First-principles data

GGA-PBEsol gives a neutral missing Cu atom in NaCu₂ (No. 227) (48-atom cell, Cu-rich) a formation energy E_f of 0.8 eV. SevenNet-0 (machine-learned potential) gives a neutral Na vacancy in monoclinic NaOH (P21/m) (24-atom cell, from the pure elements) a formation energy E_f of 3.3 eV. MACE-MPA-0 (machine-learned potential) predicts that a neutral missing S atom in ordered WS₀.₅Se₁.₅ (No. 156) (24-atom cell, from the pure elements) (remark: doubtful: it includes the strain energy of another functional's geometry) has a formation energy E_f of 3.0 eV. GGA-PBEsol predicts that a neutral Sn-on-Si antisite (site 1 of 2) in SnGeSi2O8 (Cmm2) (24-atom cell, from the pure elements) (remark: doubtful) has a formation energy E_f of 4.2 eV. r²SCAN+D3(BJ)-ATM predicts that a neutral missing Si atom in MgSiO₃ (No. 161) (40-atom cell, from the pure elements) has a formation energy E_f of 14.2 eV. PBE+rVV10L gives a neutral W-on-Mo antisite defect in ordered W₀.₅Mo₀.₅S₂ (No. 187) (24-atom cell, from the pure elements) (remark: doubtful: it includes the strain energy of another functional's geometry) a formation energy E_f of 0.2 eV. PET-OMAD-S (machine-learned potential) gives a neutral Bi interstitial in CaZnBiF (P4/nmm) (32-atom cell, from the pure elements) a formation energy E_f of 2.2 eV. revPBE gives a neutral Li interstitial in GeSi₂N₄ (No. 9) (28-atom cell, from the pure elements) (remark: doubtful: it includes the strain energy of another functional's geometry) a formation energy E_f of 4.0 eV. WC predicts that a neutral Hf-on-Mn antisite defect in MnHfO₃ (No. 161) (40-atom cell, from the pure elements) (remark: doubtful: it includes the strain energy of another functional's geometry) has a formation energy E_f of -1.1 eV. MACE-MPA-0 (machine-learned potential) gives a neutral S self-interstitial in greenockite (CdS) (36-atom cell, Cd-rich) (remark: doubtful) a formation energy E_f of 2.7 eV. r²SCAN+D3(BJ) gives a neutral Cu interstitial in In₇PAs₆ (No. 146) (28-atom cell, from the pure elements) (remark: doubtful: it includes the strain energy of another functional's geometry) a formation energy E_f of 1.9 eV. PET-OMat-S (machine-learned potential) predicts that a neutral missing Sr atom in rocksalt SrTe (32-atom cell, Te-rich) has a formation energy E_f of 1.9 eV.